First-principles data

Formula & Space group & Method & Electron effective mass m* [m_0] \\
\hline
monoclinic ScInAlN$_{3}$ & Cc & DFT (PBE) & 0.45 \\